Simulation summary

crystal; system; method; remark; result
hydroxylated bixbyite In2O3(111), with 3.4 bridging OH per nm²; "Hf atom (in C8H25HfN4; bonded to 4 N, and to 2 O of the surface) of reacted Hf(NMe2)4 (turned into C8H25HfN4 (with H from the slab, on In and O)), coverage 0.56 per nm²"; PBEsol ΔSCF on r2SCAN+rVV10 geometries; "not checked against measurements; other products may be lower; less sure for a transition metal in a compound"; core-level Hf 4f7/2 binding-energy shift (relative to Hf bonded to 4 N in gaseous Hf(NMe2)4) -0.20 eV
hydroxylated monoclinic HfO2(001), with 7.6 bridging OH per nm²; "surface Hf atom (bonded to 6 O, and to F of the adsorbate; 1.2 Å below the adsorbate-free surface's top heavy atom) beside intact adsorbed SiF4, coverage 0.95 per nm²"; PBEsol ΔSCF on r2SCAN+rVV10 geometries; "its lab check passed, but had no case like this; less sure for a transition metal in a compound"; core-level Hf 4f7/2 binding-energy shift (relative to the substrate's own line) 0.35 eV
OH-terminated amorphous Al2O3 (7.2 OH nm⁻²); Hf atom (bonded to O and 11 C, and to O of the surface) of intact adsorbed Hf(MeCp)2Me(OMe), θ = 0.45 nm⁻²; HSE06 ΔSCF on r2SCAN+rVV10 geometries; "not checked against measurements; one small patch, and a learned potential made the glass; the surface is metastable, as it has a lower form; a bond of the surface opens; less sure for a transition metal in a compound"; core-level Hf 4f7/2 binding-energy shift (relative to Hf bonded to O and 11 C in gaseous Hf(MeCp)2Me(OMe)) -0.05 eV
β-Si3N4(0001) with 6.0 NH2 and 6.0 NH per nm²; "Hf atom (in a molecule with no bond to the surface; bonded to 4 O) of intact adsorbed Hf(OtBu)4, coverage 0.67 per nm²"; PBEsol ΔSCF on r2SCAN+rVV10 geometries; "not checked against measurements; less sure for a transition metal in a compound"; core-level Hf 4f7/2 binding-energy shift (relative to Hf bonded to 4 O in gaseous Hf(OtBu)4) -0.38 eV